{"formula": "amorphous In-Ga mixed oxide with a molar In-to-Ga ratio of 3:1", "case": "In atom (bonded to 6 O; 3.51 Å from the defect) at interstitial H (charge -1; as a hydroxyl; nearest metals In at 2.5 Å, In at 2.5 Å, In at 2.6 Å, In at 2.8 Å and In at 3.2 Å)", "xc": "HSE06 on r2SCAN geometries", "remark": "such values missed their lab check, which had only other elements; a learned potential made the glass; metals trap two of the electrons, and in HSE06 such forms are almost never as stable as charge +1; includes a lasting rearrangement of the glass; the sign means little, as η is near 1", "C_Q (e²qQ/h) of ¹¹⁵In [MHz]": -162}
{"formula": "amorphous In-Zn oxide (In:Zn = 1:5)", "case": "O atom (neighbours Zn at 1.88 Å (which has 4 O), Zn at 1.92 Å (4 O), In at 2.09 Å (5 O)), defect-free, quenched sample 1, 1 eV broadening, energy scale calibrated to ZnO's measured peak", "xc": "r2SCAN with a full core hole", "remark": "not checked against measurements; a learned potential made the glass", "σ_peak (O K-edge absorption, 1st of 5 peaks) [Mb]": 0.85, "O K-edge absorption cross section at the 2nd of 5 peaks [Mb]": 0.71, "oxygen K-edge X-ray absorption cross section at peak 3 of 5 [Mb]": 0.58, "absolute height of the 4th of 5 oxygen K-edge XAS peaks [Mb]": 0.42, "absolute height of the 5th of 5 oxygen K-edge XAS peaks [Mb]": 0.45}
{"formula": "reaction of F⁻ with the Si(SiH3)3–Cl cluster model of halogen-etched Si that breaks the Si–Cl bond in water", "case": "1 M etchant, 6 more waters treated explicitly, associative channel", "xc": "PBE0-D3(BJ)/SMD//B3LYP-D4", "remark": "this method missed its lab check; the change with temperature is unreliable; rough, as its top isn't a saddle", "log10(k_Eyring/s⁻¹) per bond at 80 °C with 1 mol/L etchant": 7.2}
{"formula": "β-ZrF4(100)", "case": "reaction Zr(OH)* + 3 F* → Zr vacancy + ZrF3(OH)(g) at a top Zr atom (originally bonded to 6 F), 1.54 nm² cell", "xc": "r2SCAN+rVV10", "remark": "not checked against measurements", "ΔE_des of the etch product [eV]": 3.71}
{"formula": "Si (Fd-3m) with Mn on 1.56% of the Si sites (7.7×10²⁰ cm⁻³)", "case": "periodic array of neutral dopants, at the undoped r2SCAN lattice, site symmetry -43m, no spin-orbit coupling", "xc": "HSE06 on r2SCAN geometries", "remark": "not checked against measurements", "calculated band gap E_g of the undoped host [eV]": 1.142}
{"formula": "interfacial O-vacancy–NH complex at the a-Al2O3/1L-MoS2 interface", "case": "1.5 Å from interface 1 on the amorphous Al2O3 side", "xc": "r2SCAN+rVV10", "remark": "one site in one model; this method missed its lab check", "N-H bond length, charge state 0 [Å]": 1.017, "harmonic N–H stretching wavenumber in charge state 0 [cm-1]": 3482, "anharmonic ν(N-H), q = 0 [cm-1]": 3333, "harmonic N-D stretch wavenumber at charge state 0 [cm-1]": 2545, "anharmonically corrected N-D stretch wavenumber for charge state 0 [cm-1]": 2465}
{"formula": "Si2Cl6 adsorbed on the clean GaN(10-10) surface", "case": "adsorbed without dissociation, 1.01/nm²", "xc": "ωB97M-V//r2SCAN+rVV10", "remark": "not checked against measurements; partly dissociated, with a bond stretched by over 18%; at best metastable, as a reacted form is lower in r2SCAN+rVV10", "adsorption energy (negative if bound) [eV]": -2.71}
{"formula": "the aqueous cleavage of the Ge-O bond of Ge(OH)3-OSiH3 (a cluster model of SiGe's oxide) by acid hydrolysis with H3O⁺", "case": "6 further explicit waters, etchant at 1 mol/L, associative path", "xc": "ωB97M-V/SMD//B3LYP-D4", "remark": "this method missed its lab check; probably too high, as the hydronium must stay beside the bond", "free energy of activation ΔG_act (25 °C, max. rise from reactants or any prior minimum) [kJ mol⁻¹]": 47.2, "log10(k_Eyring/s⁻¹) per bond at 25 °C with 1 mol/L etchant": 4.5, "base-10 logarithm of the second-order rate constant per bond in L/(mol·s) from the Eyring equation at 25 °C and infinite dilution": 4.5}
{"formula": "gaseous YI3", "case": "name: yttrium triiodide", "xc": "binary-encounter-Bethe (BEB) theory on G0W0 levels//ωB97X-D3(BJ)", "remark": "not checked against measurements", "electron-impact total ionization cross section (TICS) at 70 eV [Å²]": 20.7, "electron-impact total ionization cross section (TICS) at 100 eV [Å²]": 18.8, "electron-impact total ionization cross section (TICS) at 200 eV [Å²]": 13.6, "electron-impact total ionization cross section (TICS) at 500 eV [Å²]": 7.45, "electron-impact total ionization cross section (TICS) at 1000 eV [Å²]": 4.39}
{"formula": "the reaction Hf(NH2)Cp2Cl* → HfCp2(NH)Cl* + H* on Hf/N-terminated HfN(100)", "xc": "optB88-vdW//rev-vdW-DF2", "remark": "this method puts whole depositions too far uphill", "energy of reaction with all species adsorbed separately [eV]": -0.03}
{"formula": "Be-doped SiGe (F-43m, 7.3×10²⁰ cm⁻³, 3.12% of Ge sites substituted)", "case": "ordered alloy supercell, periodic charge-neutral doping, pristine r2SCAN lattice constants, SOC not included", "xc": "HSE06 on r2SCAN geometries", "remark": "not checked against measurements", "dopant-induced VB edge shift (host-core reference) [eV]": 0.220, "valence-band-edge spectral weight after doping [%]": 95, "projection of the VBM state onto Be [%]": 3.3, "CBM shift upon doping, with host-core alignment [eV]": 0.087, "fraction of spectral weight preserved at the conduction band edge [%]": 99, "percentage contribution of beryllium to the conduction band minimum (CBM) [%]": 0.3}
{"formula": "surface reaction Ir(hfac)(CO)2* -> Ir(hfac)(CO)* + CO* over the (211) facet of Ir precovered with 2.2 B per nm²", "case": "1.82 nm² cell, hfac: hexafluoroacetylacetonate", "xc": "RPBE//rev-vdW-DF2", "E_a from the adsorbed reactant [eV]": 0.40, "TS energy vs. gas-phase reactant [eV]": -1.22}
{"formula": "isolated Ti adatom at the A-type step (square microfacet) of Al(111)", "xc": "RPBE", "remark": "the same calculation in r2SCAN+rVV10 missed its lab check on metal adatoms; the adatom is metastable, as it's lower once it enters or rearranges the surface", "step-foot adsorption energy, E_ads = E(slab+atom) − E(slab) − E(atom) [eV]": -4.043}
{"formula": "(0001) slab of GaN in the wurtzite structure between the SrO faces of shorted SrVO3(001) electrodes", "case": "8-cation-plane slab, perovskite SrVO3 (cubic phase) strained in plane to fit the ferroelectric, abrupt interfaces, no domain walls", "xc": "spin-polarized r2SCAN+rVV10 on geometries relaxed without spin", "remark": "the same calculation in HSE06 missed its lab check; an electrode reconstructed; sensitive to spin; carriers spilled into the film in r2SCAN+rVV10, so barriers and fields reflect a pinned band edge, not the interface; in GaN, electron barriers came out too high and hole barriers too low", "n-type SBH (polarization away from the interface) [eV]": 2.62, "electron Schottky barrier height with polarization pointing toward the interface [eV]": -0.81, "hole Schottky barrier height with polarization pointing away from the interface [eV]": -0.31, "hole barrier Φ_h at the interface with positive bound polarization charge [eV]": 3.12}
{"formula": "amorphous Ga2O3", "case": "O atom (bonded to 3 Ga; 2.68 Å from the defect) (the higher in shift of 2 such) at an O vacancy with one H 2.5 Å away (charge -1; as H on metal; the missing O was bonded to 3 Ga; the metals nearest to the vacant site are Ga at 1.1 Å, Ga at 1.6 Å, Ga at 2.5 Å, Ga at 3.1 Å and Ga at 3.4 Å)", "xc": "r2SCAN", "remark": "not checked against measurements; a learned potential made the glass; metals trap two of the electrons; without the cell's charged background, about 0.2 eV higher per unit of positive charge; with the core hole its sign may differ", "initial-state O 1s binding energy relative to the average for oxygen in the defect-free film [eV]": -0.35, "initial-state O 1s core-level shift (CLS) from the same atom's binding energy in the pristine structure [eV]": -0.02}
{"formula": "an O vacancy near the interface of amorphous Al2O3 on SnO(001)", "case": "2.6 Å into the amorphous Al2O3 from interface 2, at a site bonded to 3 Al", "xc": "HSE06+D3(BJ)", "remark": "one site in one model", "net spin moment of the cell at charge +2 [μB]": 0.00, "d(Al–Al), shortest across the vacancy in the +2 charge state [Å]": 3.05}